| Crystal | Symmetry | Functional | Remark | Result | expt. |
|---|---|---|---|---|---|
| tetragonal ZnTbSbO | P4/nmm | HSE06 | 4f levels left out | computed smallest valence-to-conduction band separation at the same k-point 1.15 eV | - |
| ScV2O6 | Cm | r2SCANh | - | computed smallest valence-to-conduction band separation at the same k-point 1.40 eV; mass per unit volume 3.38 g/cm^3; decomposition energy ΔEd (compound minus competing phases) 54 meV per atom | - |
| Ga4Al2O9 | C2/m | HSE06 | - | computed smallest valence-to-conduction band separation at the same k-point 4.83 eV | - |
| hexagonal CeBaN2 | P6_3/mmc | HSE06 | - | computed smallest valence-to-conduction band separation at the same k-point 1.70 eV; computed SOC-corrected band gap 1.49 eV | - |
| Ag2HgSnTe4 | I-4 | r2SCANh | - | computed smallest valence-to-conduction band separation at the same k-point 0.56 eV; mass per unit volume 6.41 g/cm^3; decomposition energy ΔEd (compound minus competing phases) -18 meV per atom | - |
| triclinic K2GeSe3 | P-1 | r²SCAN | - | computed smallest valence-to-conduction band separation at the same k-point 2.16 eV | - |
| tetragonal TaBO4 | I4_1/amd | PBE0 | - | computed smallest valence-to-conduction band separation at the same k-point 6.09 eV; mass per unit volume 8.04 g/cm^3; decomposition energy ΔEd (compound minus competing phases) -59 meV per atom | density = 7.86 g/cm³ (behierite) |
| CuBSeS | I212121 | r²SCAN | - | computed smallest valence-to-conduction band separation at the same k-point 1.84 eV | - |